DFT results

formula; symmetry; system; method; remark; result; experimental value
tetragonal cobalt silicide Co4Si; I4/m, #87; -; PET-OMat-S (machine-learned potential); -; "second-order elastic constant C44 123.5 GPa; highest Γ-point phonon frequency of the simulation cell 304.7 1/cm; VRH Poisson's ratio 0.297; polycrystalline longitudinal elastic wave velocity v_l 6.025 km s⁻¹; speed of sound (shear waves, polycrystal) 3.238 km s⁻¹; elastic-constant Debye temperature T_D 489.1 K"; -
trigonal magnesium mercury arsenide Mg2HgAs2; P3m1, #156; -; PET-OMat-S (machine-learned potential); -; "second-order elastic constant C44 14.73 GPa; highest Γ-point phonon frequency of the simulation cell 234.5 1/cm; VRH Poisson's ratio 0.377; polycrystalline longitudinal elastic wave velocity v_l 3.479 km s⁻¹; speed of sound (shear waves, polycrystal) 1.546 km s⁻¹; elastic-constant Debye temperature T_D 184.4 K"; -
tetragonal Sr-Mg-Co-Ga compound SrMgCoGa2; P4/mmm, #123; -; DFT (r2SCAN); doubtful; "second-order elastic constant C44 18.48 GPa; highest Γ-point phonon frequency of the simulation cell 385.5 1/cm; maximum site-projected spin moment 0.910 Bohr magnetons; VRH Poisson's ratio 0.255; polycrystalline longitudinal elastic wave velocity v_l 4.740 km s⁻¹; speed of sound (shear waves, polycrystal) 2.717 km s⁻¹"; -
trigonal Ni-Sn-Al compound Ni2Sn2Al; P-3m1, #164; -; PET-OMat-S (machine-learned potential); -; "second-order elastic constant C44 20.95 GPa; highest Γ-point phonon frequency of the simulation cell 259.7 1/cm; VRH Poisson's ratio 0.361; polycrystalline longitudinal elastic wave velocity v_l 4.042 km s⁻¹; speed of sound (shear waves, polycrystal) 1.886 km s⁻¹; elastic-constant Debye temperature T_D 245.1 K"; -
tetragonal ruthenium nickel aluminum carbide Ru2Ni4Al2C; P4/mmm, #123; -; PET-OMat-S (machine-learned potential); -; "second-order elastic constant C44 109.4 GPa; highest Γ-point phonon frequency of the simulation cell 691.5 1/cm; VRH Poisson's ratio 0.306; polycrystalline longitudinal elastic wave velocity v_l 6.203 km s⁻¹; speed of sound (shear waves, polycrystal) 3.280 km s⁻¹; elastic-constant Debye temperature T_D 480.1 K"; -
tetragonal Zr-Mn compound Zr4Mn; I4/m, #87; -; MACE-MPA-0 (machine-learned potential); -; "second-order elastic constant C44 17.43 GPa; VRH Poisson's ratio 0.384; polycrystalline longitudinal elastic wave velocity v_l 4.285 km s⁻¹; speed of sound (shear waves, polycrystal) 1.862 km s⁻¹; elastic-constant Debye temperature T_D 228.9 K"; -
tetragonal Pt-Ag-In-Ga compound Pt4Ag2InGa; P4/mmm, #123; 1:1 superlattice; MACE-MPA-0 (machine-learned potential); -; "second-order elastic constant C44 57.28 GPa; VRH Poisson's ratio 0.366; polycrystalline longitudinal elastic wave velocity v_l 3.669 km s⁻¹; speed of sound (shear waves, polycrystal) 1.686 km s⁻¹; elastic-constant Debye temperature T_D 222.2 K"; -
MgYCuP2; P3m1; -; PET-OMAD-S (machine-learned potential); -; "second-order elastic constant C44 41.98 GPa; VRH Poisson's ratio 0.265; polycrystalline longitudinal elastic wave velocity v_l 5.687 km s⁻¹; speed of sound (shear waves, polycrystal) 3.217 km s⁻¹; elastic-constant Debye temperature T_D 403.8 K"; -
trigonal VTe2 (vanadium ditelluride); P-3m1, #164; -; r2SCAN+D3(BJ); -; "second-order elastic constant C44 -6.56 GPa; maximum site-projected spin moment 1.634 Bohr magnetons"; -
hexagonal scandium niobium carbide ScNbC2; P63/mmc, #194; -; PET-OMat-S (machine-learned potential); -; "second-order elastic constant C44 90.97 GPa; highest Γ-point phonon frequency of the simulation cell 556.4 1/cm; VRH Poisson's ratio 0.301; polycrystalline longitudinal elastic wave velocity v_l 7.599 km s⁻¹; speed of sound (shear waves, polycrystal) 4.056 km s⁻¹; elastic-constant Debye temperature T_D 589.9 K"; -
rhombohedral cadmium titanium silicide CdTi2Si; R-3m, #166; -; PET-OMAD-S (machine-learned potential); -; "second-order elastic constant C44 58.85 GPa; highest Γ-point phonon frequency of the simulation cell 432.6 1/cm; VRH Poisson's ratio 0.389; polycrystalline longitudinal elastic wave velocity v_l 4.427 km s⁻¹; speed of sound (shear waves, polycrystal) 1.890 km s⁻¹; elastic-constant Debye temperature T_D 242.5 K"; -
rhombohedral Ni3Co3Ru2Ta2Ti2; R3m, #160; 1:1 superlattice; MACE-MPA-0 (machine-learned potential); -; "second-order elastic constant C44 72.15 GPa; VRH Poisson's ratio 0.343; polycrystalline longitudinal elastic wave velocity v_l 5.489 km s⁻¹; speed of sound (shear waves, polycrystal) 2.685 km s⁻¹; elastic-constant Debye temperature T_D 377.9 K"; -
tetragonal Mn-Co compound MnCo3; P4/mmm, #123; -; MEAM (force field); -; "second-order elastic constant C44 111.1 GPa; highest Γ-point phonon frequency of the simulation cell 248.4 1/cm; VRH Poisson's ratio 0.387"; -
Lu4Sb2BiAs; R-3m; 1 + 1 superlattice; PET-MAD-S 1.6 (machine-learned potential); -; "second-order elastic constant C44 56.04 GPa; VRH Poisson's ratio 0.233; polycrystalline longitudinal elastic wave velocity v_l 3.582 km s⁻¹; speed of sound (shear waves, polycrystal) 2.114 km s⁻¹; elastic-constant Debye temperature T_D 233.6 K"; -
CuAu-type copper indium sulfide; -; -; DFT (LDA); -; "second-order elastic constant C44 37.52 GPa; VRH Poisson's ratio 0.348; polycrystalline longitudinal elastic wave velocity v_l 4.920 km s⁻¹; speed of sound (shear waves, polycrystal) 2.378 km s⁻¹; elastic-constant Debye temperature T_D 291.7 K"; CuInS2 (chalcopyrite, I-42d): Debye temperature 264 K
AgAuZnGeTe4; I-4; 1 + 1 superlattice; PET-OMat-S (machine-learned potential); -; "second-order elastic constant C44 22.37 GPa; highest Γ-point phonon frequency of the simulation cell 196.3 1/cm; VRH Poisson's ratio 0.333; polycrystalline longitudinal elastic wave velocity v_l 3.192 km s⁻¹; speed of sound (shear waves, polycrystal) 1.597 km s⁻¹; elastic-constant Debye temperature T_D 169.4 K"; -